Calculated properties

Within LDA, a nanosheet of H₂NiO₂ in #164 (1 layer) is found to have an energy of cleavage of 1.1 J m⁻². Within LDA, a nanosheet of Ge₂Si in #139 (1 layer) is found to have an energy of cleavage of 0.8 J m⁻². Within PET-OMAD-S+D3(BJ) (machine-learned potential), a sheet of Ga2SeS in P-3m1 (1 layer) is found to have an energy of cleavage of 0.5 J m⁻². A nanosheet of SnPtSe₄ in #12 (3 layers) was studied in r²SCAN+D3(BJ)-ATM, where its energy of cleavage equals 0.3 J m⁻².